DFT results

[r2SCAN] amorphous phase of In-Ga-Zn-O with 1:2:1 cation stoichiometry, In atom (neighbours O at 2.09, 2.09, 2.11, 2.19 and 2.24 Å; nearest metal Zn at 3.09 Å; 2.74 Å from the defect) at interstitial H (charge 0; as unbonded H; nearest metals Zn at 2.3 Å, Ga at 2.5 Å, Zn at 2.7 Å, Ga at 2.7 Å and In at 2.7 Å) (remark: a learned potential made the glass; this method's Ga and In couplings were 30 to 70% too small in two measured radicals; the isotropic part lacks core polarization; this form is never the stable one in HSE06): isotropic ¹¹⁵In hyperfine coupling = -75.7 MHz, principal ¹¹⁵In hyperfine value (smallest in size) = -74.3 MHz, principal ¹¹⁵In hyperfine value (middle in size) = -75.8 MHz, principal ¹¹⁵In hyperfine value (largest in size) = -77.0 MHz
[PBEsol ΔSCF on HSE06 geometries] amorphous ZrO2 on amorphous Al2O3, O atom (bonded to 2 Zr at 1.97 to 2.00 Å with an angle of 144°; 6.2 Å from the defect's centre; 5.1 Å into the amorphous ZrO2 from the interface) at an O vacancy (charge 0; 1.7 Å into the amorphous ZrO2 from the interface) in a stack (remark: atoms' shifts narrowly missed their lab check; one small model of the interface): core-level O 1s binding-energy shift (relative to the same atom without the defect) = -0.01 eV, initial-state part of the O 1s shift (relative to the same atom without the defect) = 0.00 eV, final-state (screening) part of the O 1s shift (relative to the same atom without the defect) = -0.01 eV
[a collision-limit estimate on PBE0-D3(BJ)] the gas-phase reaction SbH2(NHMe) → SbH2 + NHMe (remark: not checked against measurements): log10 of an upper bound on the high-pressure rate constant in s⁻¹ (200 °C) = -5.9, log10 of an upper bound on the high-pressure rate constant in s⁻¹ (300 °C) = -1.7, log10 of an upper bound on the high-pressure rate constant in s⁻¹ (400 °C) = 1.2
[ωB97M-V/SMD//B3LYP-D4] fifth transition state in the aqueous cleavage of the Si-O bond of SiF3-OSiH3 (a cluster model of SiO2) by NH2O⁻, 3 further explicit waters, etchant at 1 mol/L, associative path; at this point: Si-O breaks and H transfer: Si-O Wiberg bond order (bond to the leaving group) = 0.15, intrinsic atomic orbital charge on the central Si = 1.96 e, intrinsic atomic orbital charge on the leaving O = -0.91 e
[PBE0-D3(BJ)//ωB97X-D3(BJ)] gas-phase dissociative ionization e⁻ + C5Me5H → C9H13⁺ (SMILES CC1=C(C)C(C)=C(C)[CH]1) + CH3 + 2 e⁻, parent molecule: pentamethylcyclopentadiene (remark: a ground state's spin is unsure): thermochemical threshold energy at 0 K = 9.77 eV
[r2SCAN+rVV10 on rescaled rev-vdW-DF2 geometries] Mn-doped W(110) (one substitutional Mn in the topmost layer) (remark: the same calculation in rev-vdW-DF2 missed its lab check on pure metals): substitution energy (Mn taken from a free Mn atom, W returned to solid W) = -3.55 eV, segregation energy (from the like site 4.4 Å deep, negative if this site is favored) = -0.68 eV
[harmonic transition-state theory on rev-vdW-DF2] TiHCl* dissociation to TiCl* + H* on the TiN(100) surface exposing both N and Ti (remark: this method missed its lab check on barriers; the saddle has no imaginary mode on a rigid slab): log10 of the forward rate constant in s⁻¹ (200 °C) = -3.7, log10 of the forward rate constant in s⁻¹ (300 °C) = -0.8, log10 of the forward rate constant in s⁻¹ (400 °C) = 1.2, log10 of the backward rate constant in s⁻¹ (300 °C, per site at unit coverages) = 10.5
[LAK on r2SCAN geometries] amorphous phase of In-Ga-Zn-O with 1:1:2 cation stoichiometry, O atom (of a hydroxyl; neighbours Zn at 2.13 Å (which has 4 O), In at 2.17 Å (5 O), In at 2.39 Å (5 O); H at 1.018 Å; 1.02 Å from the defect) at interstitial H (charge +1; as a hydroxyl; nearest metals In at 2.5 Å, Zn at 2.5 Å, In at 2.7 Å, In at 2.7 Å and Zn at 2.7 Å) (remark: such values missed their lab check; a learned potential made the glass): quadrupole coupling C_Q of ¹⁷O = -3.02 MHz, field-gradient asymmetry η = 0.18